Computed values

Task: estimate the r2SCAN on HSE06 geometries result for a H_i-Al_Si pair in sinoite (disilicon dinitride oxide) (charge +1, spin 1/2, about C1 symmetry, nucleus: O with 2 Si at 1.61 to 1.65 Å, 2.68 Å from the atom with the most spin).
Answer: quadrupole coupling eQVzz/h of ¹⁷O -4.87 MHz and net spin on the atom (in its Voronoi cell) 0.027 electrons

Task: estimate the rev-vdW-DF2//r2SCAN+rVV10 result for the reaction SiH2Cl2(g) → SiHCl2* + H* (dissociative adsorption; SiHCl2 goes to the Ge atom and H to the Si atom) at the two atoms of one dimer (bare Si and bare Ge) on clean Si(001)-(2×1) surface (surface cell area 2.36 nm²) (remark: not checked against measurements).
Answer: adsorption energy before reaction (negative if bound) -0.50 eV and reaction energy (from the separated reactants to the product) -1.79 eV

Q: What does transition-state theory on optB88-vdW//r2SCAN+rVV10 give for the reaction OH* + EtSH → SEt* + H2O (EtSH = ethanethiol) on methylated amorphous SiO2 with 2.8 Si-CH3/nm² and 1.4 OH/nm² (model of SiOCH) (lateral cell area 1.45 nm², under 10 Pa of gas) (remark: r2SCAN+rVV10 missed its lab check on sticking probabilities; one patch of a glass that a learned potential made; the slab may have a lower form; with estimated vibrations)?
A: The Arrhenius activation energy of the reaction from the adsorbed state (250 °C) is 1.68 eV, the log10 of the rate constant of the reaction from the adsorbed state in s⁻¹ (250 °C) is -4.7, the log10 of the reverse rate constant in s⁻¹ (250 °C) is 3.4 and the log10 of the reaction probability per collision (250 °C) is -14.4.

Q: What does r2SCAN on r2SCAN+rVV10 geometries give for an F atom (bonded to Si; F-Si 1.60 Å; one of 3 alike) of intact adsorbed SiF4 on amorphous Si3N4 with areal densities of 4.3 × 10¹⁴ NH2/cm² and 4.3 × 10¹⁴ NH/cm² (adsorbed at a surface density of 0.86 × 10¹⁴ per cm²) (remark: one small patch, and a learned potential made the glass; the surface is metastable, as it has a lower form; at best metastable, as a reacted form is lower)?
A: The Bader charge of F (ground state) is -0.86 e, the Bader charge of F (with the core hole, counting its charge) is -0.04 e, the adsorbate's gain of Bader electrons with the core hole (which overstates the charge transfer) is 0.11 and the range of the initial-state F 1s shifts over the like atoms (highest less lowest) is 0.05 eV.

Task: estimate the r2SCAN result for the substitutional-interstitial Al-H pair (Al on the Cu site) in cubic copper (No. 225) (2.03 Å pair in a 108-site cell, 4 host atoms common to both first shells, H–Cu coordination number 5).
Answer: shortest H-Cu distance 1.72 Å

Task: estimate the harmonic transition-state theory on rev-vdW-DF2 result for H atom transfer from adsorbed CH3CCH to the Si-terminated Mo3Si(110) surface, leaving CH3CC* (remark: this method missed its lab check on barriers).
Answer: log10 of the forward rate constant in s⁻¹ (200 °C) 3.5, log10 of the forward rate constant in s⁻¹ (300 °C) 5.2, log10 of the forward rate constant in s⁻¹ (400 °C) 6.4, log10 of the backward rate constant in s⁻¹ (300 °C, per site at unit coverages) 9.7 and log10 of the reaction probability per collision from the gas (300 °C) 0.0

Task: estimate the ωB97X-D3(BJ) result for the gas-phase reaction Ru(tmm)(CO)2 + HOSiH2OSiH2OH → RuH(OSiH2OSiH2OH)(tmm)(CO)2 (second reactant: a molecular model of a pair of neighbouring silanols; surface modeled: silica; tmm: trimethylenemethane) (remark: the new group bends back onto the metal, which a surface may not allow; a species has a lower, rearranged form; a species is a high-lying triplet, not what would really form).
Answer: Hirshfeld charge on the Ru in the product 0.37 e

Q: What does rev-vdW-DF2 give for solid In(iPr-amd)3 (molecular crystal, space group R3, 1 formula unit per primitive cell, an ordered model of a disordered crystal) (remark: this method missed its lab check on differences between like compounds; melting and decomposition are ignored; this method overstates metal-organics' vapor pressures, on average over tenfold; this functional's sublimation energies depend on the pseudopotentials)?
A: The log10 of the vapor pressure in Pa (25 °C) is -5.6, the log10 of the vapor pressure in Pa (125 °C) is 0.4, the log10 of the vapor pressure in Pa (175 °C) is 2.4, the log10 of the vapor pressure in Pa (225 °C) is 4.0 and the sublimation temperature at a vapor pressure of 1 Torr is 440 K.

Q: What does r2SCAN ΔSCF on r2SCAN+rVV10 geometries give for a surface O atom (bonded to Hf, and to Hf of the adsorbate; accepting an H bond from O; level with the adsorbate-free surface's top heavy atom) beside the adsorbed product of the step O-Hf(NEtMe)3* + O3 → O-Hf(NEtMe)2(NMeCHMe-OOOH)* (earlier: Hf(NEtMe)4 binds at O-H and loses NEtMe as HNEtMe) on hydroxylated monoclinic HfO2(-111) surface (2.3 terminal OH/nm², 2.3 bridging OH/nm²) (adsorbed at a surface density of 0.76 × 10¹⁴ per cm²) (remark: its lab check passed, but had no case like this; the product may have lower forms)?
A: The core-level O 1s binding energy (from the vacuum level of the adsorbate-free surface, calibrated to one measured line) is 535.09 eV, the core-level O 1s binding-energy shift (relative to the substrate's own line) is -0.11 eV, the initial-state part of the O 1s shift (relative to the substrate's own line) is -0.11 eV and the final-state (screening) part of the O 1s shift (relative to the substrate's own line) is 0.00 eV.

Task: estimate the PBE0-D3(BJ) result for the gas-phase reaction RhCp(chd) → RhCp + chd (chd: 1,3-cyclohexadiene).
Answer: shortest Rh-C distance to the leaving ligand in the reactant 2.087 Å, longest Rh-C distance to the leaving ligand in the reactant 2.123 Å, total Wiberg-Mayer bond order to the leaving ligand 1.85, Bader charge on the leaving ligand in the reactant -0.21 e and electronic dissociation energy to unrelaxed fragments 515 kJ/mol

Task: estimate the transition-state theory on optB88-vdW//r2SCAN+rVV10 (no better than guessing on published processes) result for the initial uptake of RuO4 after the inhibitor butyl(dimethylamino)dimethylsilane (100 Pa; a layer with a one-molecule gap in each cell wherever it stays) on bare (100) face of TiN vs. amorphous SiO2 with 4.1 OH per nm² (gas-phase precursor at a pressure of 10 Pa) (remark: r2SCAN+rVV10 missed its lab check on sticking probabilities; first steps on ideal surfaces, not a film's selectivity; one patch of a glass that a learned potential made; the slab has a lower form; this approach missed its lab check on selectivity; uptake on SiO2 may be too high; uptake on TiN(100) may be too high).
Answer: log10 of the uptake rate on TiN(100) over that on SiO2 (150 °C) 9.8 and log10 of the uptake rate on TiN(100) over that on SiO2 (250 °C) 8.8

Task: estimate the RPBE result for interstitial O at the Σ7 (321)[-111] symmetric tilt grain boundary in CsCl-type NiAl (solute coverage 1.09 atoms/nm²) (remark: not checked against measurements).
Answer: segregation energy from the same sort of site in bulk NiAl (negative if bound) (most stable site) -1.34 eV

Task: estimate the PBE0-D3(BJ) result for the gas-phase reaction Mo(NEt2)4 → Mo(NEt2)3 + NEt2.
Answer: Mo-N distance to the leaving ligand in the reactant 1.936 Å, total Wiberg-Mayer bond order to the leaving ligand 1.00, relaxed force constant of the bond that breaks 335 N/m, Bader charge on the leaving ligand in the reactant -0.47 e and electronic dissociation energy to unrelaxed fragments 382 kJ/mol

Q: What does transition-state theory on HSE06-D3(BJ)//r2SCAN+rVV10 give for MoCl5 adsorbed on a full inhibitor layer of (dimethylamino)trimethylsilane (bound by SiMe3(NMe2) + H* → SiC3H9* + C2H7N; 2.7 per nm²), less one molecule per cell, on a-WO3 surface (4.1 OH nm⁻²) representing the native oxide of tungsten (lateral cell area 1.46 nm², under 10 Pa of gas) (remark: not checked against measurements; one patch of a glass that a learned potential made; with estimated vibrations)?
A: The log10 of the equilibrium fractional coverage by the intact molecule, ignoring reactions (400 °C) is -6.4.

Task: estimate the RPBE//r2SCAN+rVV10 result for the etch step (*Si)(*SiH)2SiH + H2(g) → (*Si)(*SiH)SiH2 + *SiH2 (H2 breaking the Si-Si chain bond) on slab of Si(110) whose top-layer atoms are each capped with one H (1.25 nm² supercell) (remark: not checked against measurements).
Answer: adsorption energy before reaction (negative if bound) 0.01 eV and reaction energy (from the separated reactants to the product) 1.15 eV

Q: What does r2SCAN-D4/SMD//B3LYP-D4 give for the aqueous cleavage of the Si-O bond of SiH(SiH3)2-OH (a cluster model of silicon) by F⁻ (3 further explicit waters, etchant at 1 mol/L, associative path) (remark: this method missed its lab check)?
A: The Gibbs energy barrier at 25 °C (largest rise from the reactants or any minimum reached first) is 75.9 kJ/mol and the log10 of the Eyring rate per bond in s⁻¹ (25 °C, 1 mol/L of etchant) is -0.5.

Task: estimate the r2SCAN result for one N atom replacing one O atom in a-InGaZnO4 (0 charge state, N coordinated by two Ga (1.87, 1.91 Å) and one Zn (1.97 Å)) (remark: a learned potential made the glass).
Answer: Bader charge of that N -1.21 e

Task: estimate the r2SCAN result for an O atom (neighbours Ga at 1.85 Å (which has 4 O), Ga at 1.89 Å (4 O), Zn at 1.98 Å (4 O)) in non-crystalline In–Ga–Zn oxide with [In]:[Ga]:[Zn] = 1:3:2 (no defects, quench #1) (remark: not checked against measurements; a learned potential made the glass).
Answer: initial-state O 1s binding-energy shift (relative to its element's mean in the defect-free film) 0.02 eV

Q: What does r2SCAN give for a v_N-Mg_Ga pair in gallium(III) nitride (charge state 0) (remark: such values missed their lab check)?
A: The initial-state N 1s binding-energy shift from the perfect crystal (mean over 3 atoms 2.5 Å from the defect's centre) is -0.69 eV, the initial-state N 1s binding-energy shift from the perfect crystal (mean over 5 atoms 3.3 Å from the defect's centre) is 0.16 eV, the initial-state N 1s binding-energy shift from the perfect crystal (one atom 4.1 Å from the defect's centre, the lower in value of 2 sorts there) is -0.04 eV and the initial-state N 1s binding-energy shift from the perfect crystal (one atom 4.1 Å from the defect's centre, the higher in value of 2 sorts there) is 0.16 eV.

Q: What does harmonic transition-state theory on optB88-vdW//rev-vdW-DF2 give for the elementary step cyclo[C(C(CH2)(CH3))CHCHC(CH2)CHCH]* + O* -> cyclo[C(C(CH)(CH3))CHCHC(CH2)CHCH]* + OH* on the Ru(0001) surface (remark: the same calculation in rev-vdW-DF2 missed its lab check on barriers)?
A: The log10 of the forward rate constant in s⁻¹ (200 °C, per site at unit coverages) is -2.5, the log10 of the forward rate constant in s⁻¹ (300 °C, per site at unit coverages) is 0.3, the log10 of the forward rate constant in s⁻¹ (400 °C, per site at unit coverages) is 2.2 and the log10 of the backward rate constant in s⁻¹ (300 °C, per site at unit coverages) is 4.2.

Q: What does ωB97M-V/SMD//B3LYP-D4 with 12 explicit outer waters give for [Zn(C2H6O7P2)(H2O)4] in aqueous solution (octahedral, singlet, ligand bound by 2 phosphoryl O, protonated at alcohol O and phosphoryl O ×2; ligand, in any protonation state: 1-hydroxyethane-1,1-diphosphonate)?
A: The total intrinsic atomic orbital charge on the outer waters is 0.11 e.

Task: estimate the PBE0-D3(BJ)//ωB97X-D3(BJ) result for gas-phase RuHF fragmenting into RuF and atomic hydrogen (remark: not checked against measurements; a ground state's spin is unsure).
Answer: bond dissociation energy at 0 K 2.67 eV

Task: estimate the r2SCAN ΔSCF result for an In atom (neighbours O at 2.09, 2.12, 2.14, 2.17 and 2.20 Å; nearest metal In at 3.09 Å; 2.15 Å from the defect) at an O vacancy (charge +2; the missing O was bonded to 3 In; nearest metals In at 2.2 Å, In at 2.6 Å, In at 2.7 Å, In at 3.4 Å and In at 3.7 Å) in amorphous In2O3 (remark: not checked against measurements; a learned potential made the glass; includes a lasting rearrangement of the glass; without the cell's charged background, about 0.2 eV higher per unit of positive charge).
Answer: core-level In 3d binding-energy shift (relative to its element's mean in the defect-free film) 0.70 eV

Q: What does B2GP-PLYP-D3(BJ)//ωB97X-D3(BJ) give for the electron-induced dipolar dissociation of gaseous TaO(NH2) into TaO⁺ and NH2⁻ (remark: not checked against measurements)?
A: The thermochemical threshold energy at 0 K is 11.24 eV.